First-principles data

[r²SCAN] orthorhombic Pd3Cu in Imm2: mean Bader basin volume (Pd) = 15.1 Å³, mean Bader basin volume (Cu) = 11.4 Å³
[r²SCAN] monoclinic Ca8CuZn2 in C2/m: mean Bader basin volume (Ca) = 20.3 Å³, mean Bader basin volume (Cu) = 62.9 Å³, mean Bader basin volume (Zn) = 60.3 Å³